Computed values

HSEsol predicts that Ba$_3$Mo$_2$O$_9$ (barium molybdenum oxide) [C2/c] has a calculated minimum vertical gap between the valence and conduction bands of 3.97 eV, a bandgap calculated with spin–orbit coupling (SOC) of 3.97 eV, a ρ of 6.41 g/cm3 and an energy above the convex hull of competing phases of 9 meV/atom.
r²SCAN+rVV10 predicts that the (010) surface of Cu$_2$CdGeTeS$_3$ [Cm] has an E$_{surf}$ of 0.62 J/m2.